| compound | case | theory | Sr–Ge nearest-neighbour bond length for charge 0 [angstrom] | off-center displacement of Sr (charge state 0) [angstrom] | Sr–Ge nearest-neighbour bond length for charge -1 [angstrom] | off-center displacement of Sr (charge state -1) [angstrom] | Sr–Ge nearest-neighbour bond length for charge -2 [angstrom] | off-center displacement of Sr (charge state -2) [angstrom] |
|---|---|---|---|---|---|---|---|---|
| alpha-germanium | Sr at a substitutional site | r2SCAN | 2.81 | 1.36 | 2.82 | 1.32 | 2.86 | 1.26 |